formula, symmetry, system, method, remark, result
atomic Si adsorbed on Si-terminated Mo3Si(110) precovered with 5.9 O per nm², -, cell cross-section 1.35 nm^2, r²SCAN+rVV10//rev-vdW-DF2, the same calculation in rev-vdW-DF2 missed its lab check on clean surfaces, formation energy (against SiH4(g) and H2(g)) -0.38 eV; change in adsorption energy from the clean surface (positive if weaker) 0.14 eV
B1 MgO, -, "complex of interstitial H and a Na substitutional on Mg, Cs-symmetric defect, net charge 0", r²SCAN, -, bond length H-O (at the defect) 0.965 Å; distance H···O (to the nearest acceptor that the defect's H faces) 2.267 Å; bond length Na-H (at the defect) 1.792 Å; net spin moment 0 μB
ordered Hf0.5Zr0.5O2, "Pc, #7", "complex of an Y substitutional on Hf and a Mg substitutional on Hf, ferroelectric orthorhombic phase with alternating (001) planes of Hf and Zr, q = -1", r²SCAN, such values missed their lab check, "initial-state O 1s binding-energy shift from the perfect crystal (one atom 2.9 Å from the defect's centre) 2.36 eV; initial-state O 1s binding-energy shift from the perfect crystal (one atom 3.1 Å from the defect's centre, the lower in value of 2 sorts there) -0.37 eV; initial-state O 1s binding-energy shift from the perfect crystal (one atom 3.1 Å from the defect's centre, the higher in value of 2 sorts there) -0.22 eV; initial-state O 1s binding-energy shift from the perfect crystal (one atom 3.7 Å from the defect's centre) -0.09 eV; initial-state O 1s binding-energy shift from the perfect crystal (one atom 3.8 Å from the defect's centre) -0.48 eV; initial-state O 1s binding-energy shift from the perfect crystal (one atom 3.9 Å from the defect's centre, the lower in value of 2 sorts there) -0.43 eV"
a free-standing (100) film of 6 cation layers cut from polar orthorhombic (Pca21) HfO2, -, "polar axis c, with 2 H2O taken up on each face per 25 Å² cell", LDA on r²SCAN+rVV10 geometries, the same calculation in r2SCAN+rVV10 missed its lab check; the bare film is only metastable, "energy change from the bare film (per H2O taken up, negative if favorable) -1.888 eV"
C5H7O2⁻ binding to [Co(H2O)6]³⁺ in water to give [Co(C5H7O2)(H2O)4]²⁺ with release of 2 H2O, -, "ligand, in any protonation state: acetylacetonate", PBE0-D3(BJ)/SMD//B3LYP-D4 with no outer waters, the same calculation in ωB97M-V/SMD missed its lab check; the method's mean absolute error on like measurements is 10.0 log units, log10 of the binding constant at 25 °C 32.2
amorphous In-Ga oxide (In:Ga = 1:2), -, "Ga atom (bonded to 4 O; 3.59 Å from the defect) at interstitial H (charge -1; as H on metal; nearest metals In at 1.7 Å, In at 2.3 Å, Ga at 3.0 Å, In at 3.1 Å and Ga at 3.1 Å)", r²SCAN, such values missed their lab check; a learned potential made the glass; usually not the lowest form at this charge, quadrupole coupling C_Q of ⁷¹Ga 15.5 MHz; field-gradient asymmetry η 0.63
O interstitial close to the Si(111)/SiO2 interface, -, "9.0 Å into the Si from interface 2, bonded to 2 Si at charge 0, Fermi level at the VBM of Si, against O2 molecules", HSE06, one site in one model; not checked against measurements, formation energy (charge 0) -2.60 eV
"SiH3SiHSiH3(a) → SiH3SiH(a) + SiH3(a), Ti5Si3(0001), Si/Ti termination", -, -, harmonic transition-state theory on RPBE//rev-vdW-DF2, "the program warned about an electronic state; the barrier may be far too high, as the top wasn't joined to the reactant; no saddle, as the path falls straight to the products", "log10 of the forward rate constant in s⁻¹ (200 °C) 7.5; log10 of the forward rate constant in s⁻¹ (300 °C) 8.4; log10 of the forward rate constant in s⁻¹ (400 °C) 9.0; log10 of the backward rate constant in s⁻¹ (300 °C, per site at unit coverages) -0.1"
O vacancy near the interface of SiO2 on Si3N4 (model 2), -, "0.6 Å from interface 1 in a-SiO2, coordinated by 2 Si", r²SCAN, one site in one model; one charge is only metastable; the same calculation in HSE06 missed its lab check, transition level above valence band of amorphous Si3N4 (-1/-2) 4.05 eV
amorphous In-Ga-Zn oxide (In:Ga:Zn = 2:1:3), -, "O atom (bonded to 3 In; 2.93 Å from the defect) at an O vacancy holding two H (charge 0; as two H on metals; the missing O was bonded to 1 Ga and 3 Zn; nearest metals Zn at 1.9 Å, Zn at 2.0 Å, Zn at 2.5 Å, Ga at 3.2 Å and Zn at 3.3 Å)", r²SCAN, such values missed their lab check; a learned potential made the glass, quadrupole coupling C_Q of ¹⁷O 5.20 MHz; field-gradient asymmetry η 0.41
bare non-crystalline Al2O3, -, "one impact of a neutral 25 eV H atom, incident along the normal, aimed at a point 0.1 Å from the highest Al atom, on a line that passes 0.10 Å from Al 0.5 Å below the top and 1.69 Å from O at the top, slab at 0 K, at the moment of the greatest force on the projectile", r²SCAN+rVV10 on r²SCAN geometries, "not checked against measurements; one trajectory, not a mean; a learned potential made the glass", potential energy (relative to the slab at rest and the projectile far away) 23.81 eV
"F (interstitial) at the CSL interface between MoSi2(110) (tetragonal) and TaN(0001) (WC prototype, N-terminated)", -, "interfacial solute density of one atom per 0.71 nm², 4:9 surface cells in coincidence at 0.1°, TaN side strained by 2.8% and 2.5%", GGA-PBEsol, "the same calculation in r2SCAN missed its lab check; an idealized interface, with no sites tried inside the TaN; the fracture surfaces are metastable", Rice-Wang change in the work of separation per solute atom (negative if embrittling) (solute on the MoSi2 fracture surface) -2.32 eV